Simulation summary

- Nb6MoRu in I4/mmm, (100) surface, 11.3 Å film: LDA mean density of states in a window of roughly ±0.2 eV centred on EF 0.918 states/eV per atom